monoclinic hafnium dioxide, Sr–H defect pair (Sr_Hf–H_i), spin magnetic moments of 1 and 0 μB in charge states +2 and +1, respectively, metastable in charge state +1
functional: HSE06
remark: such values missed their lab check
effective harmonic phonon energy of the q = +2 potential energy curve in the +2/+1 configuration coordinate diagram: 25 meV
Franck–Condon shift d_FC in charge state +1, from the geometry of charge state +2: 1.41 eV
Huang-Rhys parameter for charge state +1, from the relaxed geometry of charge state +2: 42
effective harmonic phonon energy of the q = +1 potential energy curve in the +2/+1 configuration coordinate diagram: 29 meV
luminescence band width at 0 K for capture of an electron by the defect with charge +2: 0.56 eV

indium gallium zinc oxide in P2/m, Sn–vacancy defect pair (Sn_Ga–Vac_O), cation-ordered cell, O site with 2 Ga + 2 Zn neighbours and average bond length 1.99 Å, M = 1 μB at charge +2, M = 0 μB at charge +1
functional: r2SCAN
remark: one charge is never the lowest (negative U); the pair isn't bound at some charges; such values missed their lab check
effective harmonic phonon energy of the q = +2 potential energy curve in the +2/+1 configuration coordinate diagram: 18 meV
Franck–Condon shift d_FC in charge state +1, from the geometry of charge state +2: 0.91 eV
Huang-Rhys parameter for charge state +1, from the relaxed geometry of charge state +2: 34
effective harmonic phonon energy of the q = +1 potential energy curve in the +2/+1 configuration coordinate diagram: 21 meV
luminescence band width at 0 K for capture of an electron by the defect with charge +2: 0.41 eV

alpha-quartz silicon dioxide in P3_221, Cu on the Si site (Cu_Si), total magnetization (μB): 4 for q = +1, 3 for q = 0
functional: r2SCAN
remark: the same atoms are lower as another defect; one charge would lose its carrier to a band; such values missed their lab check
effective harmonic phonon energy of the q = +1 potential energy curve in the +1/0 configuration coordinate diagram: 34 meV
Franck–Condon shift d_FC in charge state 0, from the geometry of charge state +1: 0.53 eV
Huang-Rhys parameter for charge state 0, from the relaxed geometry of charge state +1: 7.4
effective harmonic phonon energy of the q = 0 potential energy curve in the +1/0 configuration coordinate diagram: 42 meV
luminescence band width at 0 K for capture of an electron by the defect with charge +1: 0.53 eV